Computed values

an isolated pair of neutral Kr and Nb atoms, lowest electronic state found, classical scattering by the repulsive part of the potential, by centre-of-mass energy / scalar-relativistic MP2 (remark: not checked against measurements) / diffusion cross-section Q⁽¹⁾ at E = 100 eV: 4.96 Å² / diffusion cross-section Q⁽¹⁾ at E = 300 eV: 3.05 Å² / diffusion cross-section Q⁽¹⁾ at E = 1000 eV: 1.59 Å² / diffusion cross-section Q⁽¹⁾ at E = 3000 eV: 0.835 Å²
isolated system of one neutral zinc atom and one neutral germanium atom, lowest electronic state found, classical scattering, repulsive part of the potential, vs. center-of-mass energy / scalar-relativistic MP2 (remark: not checked against measurements) / diffusion cross-section Q⁽¹⁾ at E = 100 eV: 3.63 Å² / diffusion cross-section Q⁽¹⁾ at E = 300 eV: 2.33 Å²
isolated system of one neutral ruthenium atom and one neutral iridium atom, lowest electronic state found, classical scattering, repulsive part of the potential, vs. center-of-mass energy / scalar-relativistic LDA (remark: not checked against measurements) / diffusion cross-section Q⁽¹⁾ at E = 100 eV: 4.76 Å² / diffusion cross-section Q⁽¹⁾ at E = 300 eV: 3.30 Å² / diffusion cross-section Q⁽¹⁾ at E = 1000 eV: 1.99 Å² / diffusion cross-section Q⁽¹⁾ at E = 3000 eV: 1.13 Å²
an isolated pair of neutral Rb and Bi atoms, lowest electronic state found, classical scattering by the repulsive part of the potential, by centre-of-mass energy / scalar-relativistic CCSD(T) (remark: not checked against measurements) / diffusion cross-section Q⁽¹⁾ at E = 100 eV: 5.91 Å² / diffusion cross-section Q⁽¹⁾ at E = 300 eV: 3.67 Å² / diffusion cross-section Q⁽¹⁾ at E = 1000 eV: 2.05 Å² / diffusion cross-section Q⁽¹⁾ at E = 3000 eV: 1.12 Å²
isolated system of one neutral vanadium atom and one neutral iridium atom, lowest electronic state found, classical scattering, repulsive part of the potential, vs. center-of-mass energy / scalar-relativistic MP2 (remark: not checked against measurements; far from CCSD(T), as second order isn't enough) / diffusion cross-section Q⁽¹⁾ at E = 100 eV: 3.91 Å² / diffusion cross-section Q⁽¹⁾ at E = 300 eV: 2.62 Å² / diffusion cross-section Q⁽¹⁾ at E = 1000 eV: 1.53 Å² / diffusion cross-section Q⁽¹⁾ at E = 3000 eV: 0.838 Å²
isolated system of one neutral sodium atom and one neutral phosphorus atom, lowest electronic state found, classical scattering, repulsive part of the potential, vs. center-of-mass energy / scalar-relativistic LDA (remark: not checked against measurements) / diffusion cross-section Q⁽¹⁾ at E = 100 eV: 2.36 Å² / diffusion cross-section Q⁽¹⁾ at E = 300 eV: 1.33 Å² / diffusion cross-section Q⁽¹⁾ at E = 1000 eV: 0.588 Å² / diffusion cross-section Q⁽¹⁾ at E = 3000 eV: 0.233 Å²
an isolated pair of neutral Al and Ba atoms, lowest electronic state found, classical scattering by the repulsive part of the potential, by centre-of-mass energy / scalar-relativistic LDA (remark: not checked against measurements) / diffusion cross-section Q⁽¹⁾ at E = 100 eV: 4.54 Å² / diffusion cross-section Q⁽¹⁾ at E = 300 eV: 2.50 Å² / diffusion cross-section Q⁽¹⁾ at E = 1000 eV: 1.23 Å² / diffusion cross-section Q⁽¹⁾ at E = 3000 eV: 0.581 Å²
isolated system of one neutral palladium atom and one neutral platinum atom, lowest electronic state found, classical scattering, repulsive part of the potential, vs. center-of-mass energy / scalar-relativistic r²SCAN (remark: not checked against measurements) / diffusion cross-section Q⁽¹⁾ at E = 100 eV: 5.22 Å² / diffusion cross-section Q⁽¹⁾ at E = 300 eV: 3.46 Å² / diffusion cross-section Q⁽¹⁾ at E = 1000 eV: 2.05 Å² / diffusion cross-section Q⁽¹⁾ at E = 3000 eV: 1.17 Å²